Computed values

1. RbF (Fm-3m), +1% uniaxial strain along [110]: LDA lowest optical phonon at the zone centre (negative if imaginary) 170.4 cm⁻¹, mean electronic relative permittivity 2.227, long-wavelength refractive index (mean over directions) 1.492 [measured: unstrained RbF (NaCl structure, Fm-3m): electronic permittivity = 1.93 (290 K); unstrained RbF (cubic, Fm-3m): refractive index = 1.396 (at 589 nm)]
2. Nb$_{3}$V$_{3}$As$_{2}$ (R32): SevenNet-l3i5 (machine-learned potential) bulk modulus 212 GPa
3. Y$_{3}$AlN$_{4}$ (P3m1): PET-OMAD-S (machine-learned potential) volume 15.8 Å³ per atom
4. RuNi3Si2 (P-3m1): PET-OMat-S (machine-learned potential) bulk modulus 222 GPa
5. Na$_{3}$OCl (Pm$\bar{3}$m): HSE06@PBE calculated smallest direct gap 3.669 eV
6. MgHo$_{2}$Fe$_{2}$ (P4/mbm): PBE volume 20.7 Å³ per atom
7. orthorhombic CaCl2 (Pnnm), +2.4% biaxial strain in the (010) plane: PBE (remark: without LO-TO splitting) highest zone-center phonon frequency 237 cm⁻¹
8. Sn$_{2}$PbSi$_{5}$ (Cmm2): GFN1-xTB (tight binding) bulk modulus 69 GPa
9. Na3P (Fm-3m): PBEsol lowest optical phonon at the zone centre (negative if imaginary) 112.2 cm⁻¹
10. SnBi$_{2}$Se$_{2}$Te$_{2}$, sheet: HSE06 (remark: doubtful) ionization potential 4.91 eV
11. HgZnSeTe (R3m): PET-MAD-S 1.6 (machine-learned potential) (remark: without LO-TO splitting) highest zone-center phonon frequency 175 cm⁻¹
12. ordered Sn$_{0.625}$Ge$_{0.375}$ (P$\bar{4}$3m): PBE volume 31.9 Å³ per atom